Simulation summary

## lanthanum dititanate (La₂Ti₂O₇) (P2₁, No. 4), antisite La on the Ti sublattice, site 2a at 0.47 0.09 0.38
r2SCAN with HSE06 band edges results
remark: further charges may be stable
(3+/+) level relative to the valence band maximum: 0.68 eV
(3+/+) level's depth below the conduction band minimum: 3.80 eV
(+/−) level relative to the valence band maximum: 1.56 eV
(+/−) level's depth below the conduction band minimum: 2.92 eV

## AgZnAlF₆ (P-31c, No. 163), substitutional In impurity at the Zn site
r2SCAN with HSE06 band edges results
remark: further charges may be stable
emission FWHM at 300 K for hole capture in charge state -1: 0.70 eV

## nickel orthotitanate (Ni₂TiO₄) (Fd-3m, No. 227), (100) surface plane, half a layer of Ni₂O₄ termination above Ti, from the bulk band edges
HSE results
IP: 7.68 eV

## 2-manganese tetraphosphide (100) surface, P termination above P and P, from the bulk band edges
HSE results
IP: 5.71 eV